First-principles data

Q: What does r²SCAN give for Ti2NiPdAu2Al2 in P-4m2?
A: The 400–700 nm absorption cross section per volume of a sphere in water in the small-particle limit is 13 μm²/μm³ and the 700–1350 nm absorption cross section per volume of a sphere in water in the small-particle limit is 7.8 μm²/μm³.

Q: What does r²SCAN give for Pt₃Sb₂S₂ in I2₁3?
A: The 400–700 nm absorption cross section per volume of a sphere in water in the small-particle limit is 19 μm²/μm³ and the 700–1350 nm absorption cross section per volume of a sphere in water in the small-particle limit is 5.2 μm²/μm³.